DFT results

α-GaN, cobalt substituting for gallium (Co_Ga), net magnetization 5 μB (q = +1), 4 μB (q = 0) / HSE06 hybrid DFT (remark: such barriers missed their lab check, and real ones can be far lower) / classical hole capture barrier at charge 0 from the configuration coordinate diagram: 0.06 eV / Marcus barrier for hole capture in charge state 0: 0.06 eV
tetragonal Ti2N (space group P42/mnm, tetragonal), Au substituting for N, rich limits set by the pure elements or spontaneous vacancies, ignoring other compounds / RPBE on r²SCAN geometries (remark: not checked against measurements) / dissolution energy of Au from bulk Au (Ti-rich): 3.76 eV / dissolution energy of Au from bulk Au (N-rich): 7.31 eV
gas-phase protolysis Co(acac)2 + HCOOH → Co(HCOO)(acac) + Hacac, Hacac: acetylacetone (enol), acac: acetylacetonate / transition-state theory with Eckart tunneling on r²SCAN-D4//ωB97X-D3(BJ) (remark: the same calculation in ωB97M-V missed its lab check on rates; overstated, as the saddle lies below the reactants) / log₁₀ of the second-order rate constant (cm³ molecule⁻¹ s⁻¹) in the infinite-pressure limit at 100 °C: -14.1 / log₁₀ of the second-order rate constant (cm³ molecule⁻¹ s⁻¹) in the infinite-pressure limit at 200 °C: -13.8 / log₁₀ of the second-order rate constant (cm³ molecule⁻¹ s⁻¹) in the infinite-pressure limit at 300 °C: -13.9 / log₁₀ of the second-order rate constant (cm³ molecule⁻¹ s⁻¹) in the infinite-pressure limit at 400 °C: -13.9
4H-SiC, antimony substituting for silicon (Sb_Si), 2b site, CN = 4 (C), d_avg = 1.89 Å / DD-RSH-CAM + a hydrogenic model with r²SCAN's band mass (remark: this method missed its lab check) / (+1/0) donor level above the valence band: 3.29 eV / (+1/0) donor level below the conduction band: 0.05 eV
gas-phase dissociation VO(OMe)3 → VO(OMe)2 + OCH3 / r²SCAN-D4//ωB97X-D3(BJ) (remark: not checked against measurements) / BDE(0 K): 3.81 eV
gaseous chd, name: 1,3-cyclohexadiene / binary-encounter-Bethe (BEB) theory on Hartree-Fock orbitals with an ωB97M-V threshold (remark: not checked against measurements) / total EI cross section (70 eV): 13.9 Å² / total EI cross section (100 eV): 13.5 Å² / total EI cross section (200 eV): 10.6 Å² / total EI cross section (500 eV): 6.22 Å² / total EI cross section (1000 eV): 3.76 Å²
SiCl2F2(ads) → SiCl2F(ads) + F(ads) on Si-terminated Mo3Si(110) / rev-vdW-DF2 (remark: DFT didn't follow the whole path) / F-Si bond length in the transition state (breaking bond): 1.63 Å / modulus of the imaginary harmonic frequency of the transition structure on a rigid slab: 87 cm⁻¹ / Bader charge on the adsorbate in the transition state (net): -0.28 e / zero-point energy correction to the forward activation energy: -0.02 eV
interstitial Co atom in organosilicate glass (SiCOH) with a single methyl group per Si, charge state q = +1, electron chemical potential at midgap, average over the cells' most stable sites / HSE06 on r²SCAN geometries (remark: not checked against measurements; the glass is a bond-switching model) / E_sol (ref. free Co atom): -1.36 eV
gaseous Mg(NMe2)⁺, triplet, cation of: (dimethylamido)magnesium / ωB97X-D3(BJ) (remark: a ground state's spin is unsure) / r(Mg-N): 2.117 Å
the reaction Ru(EtCp)(dmpd)* → Ru(cyclo[C(CHCH3)CHCHCHCH])(dmpd)* + H* on Ru(0001) precovered with 1.3 dmpd per nm², 1.59 nm² cell, dmpd: 2,4-dimethylpentadienyl / rev-vdW-DF2 (remark: this method missed its lab check on clean surfaces' barriers) / intrinsic activation energy of the surface step, from the adsorbed reactant: 0.53 eV
splitting of the Ge–Ge bond of the SiGe model cluster Ge(SiH3)2(OH)-GeH3 in water with OH⁻ as the etching species, with 3 extra explicit water molecules and 1 M etchant, via an associative route / r²SCAN-D4/SMD//B3LYP-D4 (remark: this method missed its lab check) / product-complex free energy at 25 °C, referenced to the free reactants: 19.2 kJ/mol
gas-phase protolysis Ir(acac)3 + HCl → Ir(acac)2Cl + Hacac, Hacac: acetylacetone (enol), acac: acetylacetonate / PBE0-D3(BJ)//ωB97X-D3(BJ) (remark: the same calculation in ωB97M-V missed its lab check on transition metals' reaction enthalpies) / enthalpy change from reactants to products at 298 K: 94.9 kJ/mol
a regular Si-O bond near the interface of HfO2/SiO2 on Si0.75Ge0.25(001) strained to Si, 0.5 Å into the amorphous SiO2 from interface 1, the upper (001) face of Si0.75Ge0.25 against SiO2, total charge 0, reaction: Si-O + HF → Si-F + H-O / HSE06 + transition-state theory with a kT/h prefactor (remark: one path at one site in one model; may include a change elsewhere in the stack; not checked against measurements) / log₁₀ of the forward reaction rate (s⁻¹) including zero-point energy at 125 °C: 1.5 / log₁₀ of the forward reaction rate (s⁻¹) including zero-point energy at 400 °C: 6.4 / decadic logarithm of the ZPVE-corrected rate constant of the reverse reaction in s⁻¹ at 125 °C: 1.5 / decadic logarithm of the ZPVE-corrected rate constant of the reverse reaction in s⁻¹ at 400 °C: 6.4
monoclinic ZrO2 (space group P21/c), Cl on O's site next to interstitial F, charge 0, on the O site with 3 Zr at 2.05 to 2.16 Å, atom: Zr with 6 O at 2.05 to 2.34 Å, 1 F at 2.35 Å and 1 Cl at 2.90 Å, 2.2 Å from the defect / HSE06 ΔSCF on r²SCAN geometries (remark: such values missed their lab check, which had only other elements) / ΔEB(Zr 3d) relative to the perfect crystal: 0.38 eV
gaseous IrCl(PF3), name: chloro(trifluorophosphine)iridium / binary-encounter-Bethe (BEB) theory on Hartree-Fock orbitals with an ωB97M-V threshold (remark: not checked against measurements; its ionization threshold is unsure; Hartree-Fock's electronic state may differ from DFT's) / total EI cross section (70 eV): 13.1 Å² / total EI cross section (100 eV): 13.2 Å² / total EI cross section (200 eV): 11.2 Å² / total EI cross section (500 eV): 6.95 Å² / total EI cross section (1000 eV): 4.32 Å²
the gas-phase dissociative electron attachment e⁻ + ZrCl3(OPh) → ZrCl2(OPh) + Cl⁻ / PBE0-D3(BJ)//ωB97X-D3(BJ) (remark: not checked against measurements) / minimum energy thermochemically required for the reaction at 0 K: 1.42 eV